hexagonal NaKRbP (P6_3mc) by MS-PBEl => volume 34.0 Å³ per atom
rhombohedral CoPtO2 (R-3m), (0001) in-plane biaxial strain of +2.4% by DFT-HSE06 => volume 10.5 Å³ per atom
tetragonal AuTa (P4/mmm) by DFT-r2SCAN => volume 17.3 Å³ per atom
tetragonal CoHfGe2 (P4/nmm), (110) in-plane biaxial strain of +1.5% by DFT-HSE06 (remark: doubtful: the k-mesh, or the interpolation on it, may be too coarse) => average DOS within approximately ±0.2 eV of the Fermi level 0.293 states/eV per atom
hexagonal GaKO2 (P6_3/mmc) by DFT (LDA) => incompressibility 132 GPa
rhombohedral Zn2ScSbO6 (R3) by r²SCAN+D3(BJ)-ATM => me* 0.34 m₀
cubic Co4RhZr (F-43m) by DFT (LDA) (remark: doubtful: it includes the strain energy of another functional's geometry) => formation energy -0.24 eV per atom
tetragonal MoTi2Cd (P4/mmm), at the lattice parameters of MgTi2Mo by DFT-r2SCAN (remark: doubtful) => intraband plasma frequency ωp (E ∥ c) 3.833 eV
NaY2AgSe4 (P2/m) by DFT-PBEsol (remark: doubtful) => reciprocal of the direction-averaged inverse hole effective mass 0.347 m₀
monoclinic PbSn2SiO8 (C2/m) by DFT-r2SCAN => me* 0.22 m₀
SnTi2Te6 (C2/m) by r²SCAN+rVV10 (remark: without LO-TO splitting) => highest Γ-point phonon frequency 249 1/cm
monoclinic InScS3 (P2_1/m) by HSE06+D3 => lowest ω_opt(Γ) (< 0 if imaginary) 30.13 1/cm
MgCu2Te2 (R-3m) by PET-OMAD-S (machine-learned potential) => lowest ω_opt(Γ) (< 0 if imaginary) 36.01 1/cm
tetragonal Sn2ZnCdSb4 (I-4), external pressure of 4.5 GPa by DFT-PBEsol (remark: without LO-TO splitting) => highest Γ-point phonon frequency 220 1/cm
cubic Cu4PtNb (F-43m) by MACE-MPA-0 (machine-learned potential) => longitudinal wave velocity of the polycrystalline aggregate 5.196 km s⁻¹, polycrystalline shear wave velocity 2.677 km s⁻¹, Debye temperature derived from elastic moduli 379.1 K
rhombohedral GaInPSb (R3m), at the lattice parameters of InAlPSb by DFT-PBEsol (remark: without LO-TO splitting) => highest Γ-point phonon frequency 313 1/cm